Compound	Case	Method	Remark	Reaction enthalpy at 298 K [eV]
the reaction MoF5(g) + 5/2 HCHO(g) → Mo(s) + 5/2 CO(g) + 5 HF(g)	-	CCSD(T) with measured sublimation enthalpies	-	-1.15
reaction Ru(C2H5)Cp(CO)2(g) + 16 H2O(g) → Ru(s) + 9 CO2(g) + 21 H2(g)	-	ωB97M-V with measured sublimation enthalpies	this method missed its lab check	5.69
the reaction Ir(EtCp)(chd)(g) + 35/2 H2(g) → Ir(s) + 13 CH4(g)	chd: 1,3-cyclohexadiene	CCSD(T) with measured sublimation enthalpies	-	-12.06
the reaction Rh(Me-amd)(CO)2(g) + 4 H2O(g) → Rh(s) + 2 CO2(g) + 2 HCN(g) + 2 CO(g) + 15/2 H2(g)	Me-amd: N,N'-dimethylacetamidinate	CCSD(T) with measured sublimation enthalpies	-	4.72
reaction Co(acac)3(g) + 2 SiH3CH3(g) → CoSi2(s) + 2 CH3CCH(g) + 3 CH2CO(g) + C2H4(g) + 3 CO(g) + 15/2 H2(g)	acac: acetylacetonate	ωB97M(2) with measured sublimation enthalpies and rev-vdW-DF2's formation energy of the solid	the same calculation in ωB97M-V missed its lab check	11.70